Simulation summary

At the r²SCAN+rVV10 level, MoCl5 adsorbed on a full inhibitor layer of trichloro(propyl)silane (bound by Si(nPr)Cl3 → SiC3H7Cl2* + Cl*; 1.7 per nm²), less one molecule per cell, on clean TiN(100) (simulation cell cross-section 1.78 nm²) (remark: its electronic state is in doubt) shows a minimum interatomic distance between Cl of the adsorbed molecule and Ti of the substrate surface of 2.40 Å, a precursor Mo height relative to the top of the undisturbed layer (highest heavy atom) of -3.4 Å and a Q_Bader(adsorbate) of -1.33 e.